Simulation summary

monoclinic (P21/c) Hf0.5Zr0.5O2 with Ba on 3.12% of the cation sites and compensating vacancies on 1.56% of the O sites, clamped to the polar phase's (111) plane at +1% biaxial strain, in its own lowest orientation, one quasi-random Zr16Hf15BaO63 cell; r2SCAN+rVV10 (remark: not checked against measurements); energy relative to the polar orthorhombic Pca2_1 film: 26.0 meV per formula unit
Ti-doped polar orthorhombic Hf0.5Zr0.5O2 (Pca2₁) with Ti on 12.5% of cation sites, on a (001) polar-phase template at 0% epitaxial strain, in its own energetically favored orientation, one Hf14Zr14Ti4O64 quasirandom configuration; GGA-PBEsol (remark: not checked against measurements); energy relative to the polar orthorhombic Pca2_1 film: 0.0 meV per formula unit
antipolar orthorhombic (Pbca) HfO2 with Y on 6.25% of the cation sites and compensating vacancies on 1.56% of the O sites, clamped to the polar phase's (001) plane at -1% biaxial strain, in its own lowest orientation, one quasi-random Hf30Y2O63 cell; GGA-PBEsol (remark: not checked against measurements); energy relative to the polar orthorhombic Pca2_1 film: -14.0 meV per formula unit
antipolar orthorhombic (Pbca) ZrO2 with Lu on 6.25% of the cation sites and compensating vacancies on 1.56% of the O sites, clamped to the polar phase's (001) plane at -2% biaxial strain, in its own lowest orientation, one quasi-random Zr30Lu2O63 cell; LDA (remark: not checked against measurements); energy relative to the polar orthorhombic Pca2_1 film: -40.7 meV per formula unit
monoclinic (P21/c) HfO2 with Be on 3.12% of the cation sites and compensating vacancies on 1.56% of the O sites, clamped to the polar phase's (111) plane at 0% biaxial strain, in its own lowest orientation, one quasi-random Hf31BeO63 cell; r²SCAN (remark: not checked against measurements; the monoclinic phase is strongly distorted); energy relative to the polar orthorhombic Pca2_1 film: 12.1 meV per formula unit
indium-doped HfO2 in the polar Pca2_1 phase, In on 6.25% of cation sites with compensating V_O on 1.56% of O sites, on a (111) polar-phase template at +2% epitaxial strain, in its own energetically favored orientation, one Hf30In2O63 quasirandom configuration; GGA-PBEsol (remark: not checked against measurements); energy relative to the polar orthorhombic Pca2_1 film: 0.0 meV per formula unit
P21/c monoclinic phase of HfO2 with Ti dopants occupying 6.25% of cation sites, on a (001) polar-phase template at +1% epitaxial strain, in its own energetically favored orientation, one Hf30Ti2O64 quasirandom configuration; GGA-PBEsol (remark: not checked against measurements); energy relative to the polar orthorhombic Pca2_1 film: -59.7 meV per formula unit
polar orthorhombic HfO2 (No. 29) with 3.12% of the anions replaced by N and 1.56% of the O sites vacant to balance charge, coherent with the polar phase's (001) plane at -2% biaxial strain, in its own energetically preferred orientation, Hf32O61N2 simulation cell; GGA-PBEsol (remark: not checked against measurements); energy relative to the polar orthorhombic Pca2_1 film: -26.1 meV per formula unit
monoclinic (P21/c) HfO2 with Ce on 12.5% of the cation sites, clamped to the polar phase's (001) plane at 0% biaxial strain, in its own lowest orientation, one quasi-random Hf28Ce4O64 cell; r²SCAN (remark: not checked against measurements); energy relative to the polar orthorhombic Pca2_1 film: -21.7 meV per formula unit
t-ZrO2 (P42/nmc), coherent with the (101) plane of the polar phase at +3% biaxial strain, in its own most stable orientation; LDA (remark: the same calculation in r2SCAN+rVV10 missed its lab check; the tetragonal cell is distorted, and is tetragonal only on average); energy relative to the polar orthorhombic Pca2_1 film: -6.9 meV per formula unit
Sr-doped, O-deficient tetragonal Hf0.5Zr0.5O2 (P42/nmc) with Sr on 3.12% of cation sites and compensating vacancies on 1.56% of O sites, on a (111) polar-phase template at -2% epitaxial strain, in its own energetically favored orientation, one Zr16Hf15SrO63 quasirandom configuration; r2SCAN+rVV10 (remark: this method missed its lab check; the tetragonal cell is distorted, and is tetragonal only on average); energy relative to the polar orthorhombic Pca2_1 film: 14.2 meV per formula unit
Ca-doped, O-deficient tetragonal Hf0.5Zr0.5O2 (P42/nmc) with Ca on 6.25% of cation sites and compensating vacancies on 3.12% of O sites, on a (001) polar-phase template at +2% epitaxial strain, in its own energetically favored orientation, one Hf15Zr15Ca2O62 quasirandom configuration; r2SCAN+rVV10 (remark: this method missed its lab check; the tetragonal cell is distorted, and is tetragonal only on average); energy relative to the polar orthorhombic Pca2_1 film: -0.8 meV per formula unit
lutetium-doped Hf0.5Zr0.5O2 in the polar Pca2_1 phase, Lu on 6.25% of cation sites with compensating V_O on 1.56% of O sites, on a (001) polar-phase template at 0% epitaxial strain, in its own energetically favored orientation, one Hf15Zr15Lu2O63 quasirandom configuration; r²SCAN (remark: not checked against measurements); energy relative to the polar orthorhombic Pca2_1 film: 0.0 meV per formula unit
nitrogen-doped ZrO2, monoclinic P21/c polymorph, 3.12% anion-site substitution, 1.56% of O sites vacant as compensation, coherent with the polar phase's (111) plane at +2% biaxial strain, in its own energetically preferred orientation, Zr32O61N2 simulation cell; r2SCAN+rVV10 (remark: not checked against measurements); energy relative to the polar orthorhombic Pca2_1 film: -12.3 meV per formula unit
Hf0.5Zr0.5O2 with the antipolar Pbca structure, on a (011) polar-phase template at -2% epitaxial strain, in its own energetically favored orientation, one Hf16Zr16O64 quasirandom configuration; r2SCAN+rVV10 (remark: not checked against measurements); energy relative to the polar orthorhombic Pca2_1 film: -20.5 meV per formula unit
monoclinic (P21/c) HfO2 with Nd on 6.25% of the cation sites and compensating vacancies on 1.56% of the O sites, clamped to the polar phase's (111) plane at +2% biaxial strain, in its own lowest orientation, one quasi-random Hf30Nd2O63 cell; LDA (remark: not checked against measurements); energy relative to the polar orthorhombic Pca2_1 film: -6.3 meV per formula unit